Simulation summary

Crystal, Case, Functional, Remark, Result
(101) surface of α-cristobalite SiO₂ with 4.9 Q³ silanols/nm², "band of the antisymmetric C-H stretch of CH3 bonded to N (the higher in wavenumber of 2 such; 5 modes per cell) at the reacting site after the step O-H* + Mo(NMe2)4 → O-Mo(NMe2)3* + HNMe2, 1.6 nm² cell", r2SCAN+rVV10, the product may have lower forms, average interatomic distance in the bonds that stretch 1.092 Å; longitudinal interatomic force constant (Cartesian IFC) of the bond 30.0 eV/Å²
a-InGaZnO₄ (6.9 OH/nm²), "band of the antisymmetric W-O stretch of O bonded to Ga and W (mixed with the Ga-O stretch of O bonded to Ga and W; one mode per cell) at the reacting site after the step O-H* + O-WF5* → (O)2WF4* + HF (earlier: WF6 binds at O-H and loses F as HF), 1.2 nm² cell", r2SCAN+rVV10, "one small patch, and a learned potential made the glass; the product may have lower forms", average interatomic distance in the bonds that stretch 1.815 Å; longitudinal interatomic force constant (Cartesian IFC) of the bond 27.0 eV/Å²; portion of the band attributable to the stated motion 76 %